First-principles data

amorphous SiO₂ with 4.1 OH/nm², reaction O-H* + Ru(EtCp)2 → O-Ru(EtCp)* + EtCpH (Ru(EtCp)2 = bis(ethylcyclopentadienyl)ruthenium) at a full inhibitor layer of butyl(dimethylamino)dimethylsilane (bound by SiMe2(nBu)(NMe2) + H* → SiC6H15* + C2H7N; 2.1 per nm²), less one molecule per cell,, surface cell area 1.45 nm², p = 10 Pa
functional: transition-state theory on ωB97M-V//r²SCAN+rVV10
remark: not checked against measurements; an unconfirmed saddle; one patch of a glass that a learned potential made; the slab has a lower form; with estimated vibrations
Arrhenius activation energy of the reaction from the adsorbed state (250 °C): 2.31 eV
log10 of the rate constant of the reaction from the adsorbed state in s⁻¹ (250 °C): -10.3
log10 of the reverse rate constant in s⁻¹ (250 °C): 7.3
log10 of the reaction probability per collision (250 °C): -20.7